* CuMgBaAs2(100) surface (space group I-4m2, #119), 8.4 Å film: r2SCAN meta-GGA average nearest-neighbor distance 2.635 angstrom, geometric slab thickness excluding atomic radii 6.956 angstrom, shortest nearest-neighbor distance 2.392 angstrom
* ordered Ba0.5Sr0.5Cl2(11-20) surface (space group R-3m, #166), 10.0 Å film: HSE06 hybrid DFT average nearest-neighbor distance 2.980 angstrom, geometric slab thickness excluding atomic radii 7.870 angstrom, shortest nearest-neighbor distance 2.883 angstrom
* RuRh4Pt4 (space group I4/mmm), (100) surface, 4.1 Å film: r2SCAN meta-GGA average nearest-neighbor distance 2.578 angstrom, geometric slab thickness excluding atomic radii 2.683 angstrom, shortest nearest-neighbor distance 2.458 angstrom
* Sn2Ta(010) surface (space group Fddd, #70), 4.9 Å film: r2SCAN meta-GGA average nearest-neighbor distance 2.758 angstrom, geometric slab thickness excluding atomic radii 3.487 angstrom, shortest nearest-neighbor distance 2.564 angstrom
* InMg2Ba6(110) surface (space group Fmmm, #69), 11.2 Å film: r2SCAN meta-GGA average nearest-neighbor distance 3.587 angstrom, geometric slab thickness excluding atomic radii 10.20 angstrom, shortest nearest-neighbor distance 3.502 angstrom
* NiPt2Co, thin film exposing the (100) face, about 9 Å thick ({110} on the underlying tetragonal axes), with Pd for the outermost Pt: DFT (PBEsol) average nearest-neighbor distance 2.544 angstrom, vertical height h between the lowest and highest atoms 7.584 angstrom, nearest-neighbour distance from a substitution site to the rest of the slab 2.597 angstrom
* In3Y4Mg(100) surface (space group I4/mmm, #139), 5.2 Å film: r2SCAN meta-GGA average nearest-neighbor distance 3.195 angstrom, geometric slab thickness excluding atomic radii 3.012 angstrom, shortest nearest-neighbor distance 3.132 angstrom
* Ni2MnSc3(110) surface (space group P4/mmm, #123), 8.8 Å film: r2SCAN meta-GGA average nearest-neighbor distance 2.613 angstrom, geometric slab thickness excluding atomic radii 6.821 angstrom, shortest nearest-neighbor distance 2.526 angstrom